First-principles data

Within HSE06, the (10-10) surface of β1-potassium hexafluorouranate(IV) (22.7 Å film) is found to have a magnetic moment per atom of 0.22 μB/atom.
Sr2IrGaO6 (space group C2/m) was studied in LDA, where its magnetic moment per atom equals 0.04 μB/atom.